Calculated properties

Task: estimate the r²SCAN result for GdNaGe28Se6S24 (space group P-1, no. 2).
Answer: crystal density 4.02 g/cm3, decomposition energy (negative if stable) 116 meV per atom and atomization energy per atom 3.62 eV/atom